Computed values

With vdW-DF2, we obtain for monoclinic gallium(III) oxide (-1.6% strain applied along the [100] axis) an energy relative to the unstrained structure of 1.331 meV atom⁻¹ and a longitudinal stress in uniaxial tension (+) or compression (−) of -2.151 GPa.

Calculations on PtFe2 (Fm-3m) with TM yield a mean density of states in a window of roughly ±0.2 eV centred on EF of 1.185 states/eV per atom, a Fermi velocity averaged over the Fermi surface of 2.800 10⁵ m/s, a spin polarization near the Fermi level of -69.99 % and a largest atomic spin magnetic moment of 3.053 μ_B.

Calculations on Ba3PtAu2As3 (R32) with LDA yield a mean density of states in a window of roughly ±0.4 eV centred on EF of 0.286 states/eV per atom.

Calculations on BaCaAuGa (R3m) (keeping the BaCaIrGa lattice) with HSE06 yield a calculated band gap of 0.00 eV.

With r2SCAN, we obtain for LuSbO4 (P2/c) an electron effective mass m* of 0.40 m_e.

With PBEsol, we obtain for AuSbSn (P4/nmm) (remark: without LO-TO splitting) a highest phonon wavenumber at q = 0 (without LO–TO splitting) of 127 1/cm.

With PET-MAD-S 1.6 (machine-learned potential), we obtain for Cs2RbSbF6 (Fm-3m) (remark: without LO-TO splitting) a highest phonon wavenumber at q = 0 (without LO–TO splitting) of 456 1/cm.

Calculations on GaAlTe3 (Cmc21) with r2SCAN+D3(BJ) (remark: doubtful) yield an electron effective mass m* of 0.27 m_e.

Calculations on ZrCoZnIn (F-43m) with r2SCAN (remark: doubtful: the gap is so narrow that the bands may be crossed or inverted) yield a calculated minimum direct energy gap of 0.781 eV.

With PET-OMat-S (machine-learned potential), we obtain for Ga2AlAs3 (C2221) (remark: without LO-TO splitting) a highest phonon wavenumber at q = 0 (without LO–TO splitting) of 349 1/cm.

Calculations on HfPtSi (F-43m) with LDA yield a bulk elastic modulus of 183 GPa.

Calculations on CaTe (P63/mmc) (at 1.5 GPa, started as wurtzite) with QSGW yield a calculated minimum direct energy gap of 4.155 eV.